Calculated properties

When the (10-10) surface of YNiIn (P-62m) (19.1 Å film) is calculated with EV93, the work function is 2.9 eV.
When the (010) surface of ZrTa5C6 (Cmmm) (6.7 Å film) is calculated with GGA-PBEsol, the work function is 3.6 eV.
We ran GGA-PBEsol on the (010) surface plane of monoclinic lanthanum cobalt nitride (La6Co2N) (No. 12) (3.8 Å thick) and found that its work function is 2.4 eV.
When the (11-20) surface of TiCu2Al4 (R3m) (7.0 Å film) is calculated with GGA-PBEsol, the work function is 4.0 eV.
When the (11-20) surface plane of rhombohedral Sc4Pt2AuAg intermetallic (No. 166) (11.7 Å thick) is calculated with HISS, the work function is 3.7 eV.
We ran r²SCAN on the point defect In_Hf in a sheet of HfSHBr (1 of 9 replaced) (remark: doubtful) and found that its work function is 6.7 eV.
When the (111) surface plane of cubic AuAg3In8 intermetallic (No. 221) (11.4 Å thick) is calculated with optB88-vdW (remark: doubtful), the work function is 4.2 eV.
When the (110) surface plane of tetragonal Zr5Mo intermetallic (No. 123) (7.0 Å thick) is calculated with r2SCAN+SOC, the work function is 4.1 eV.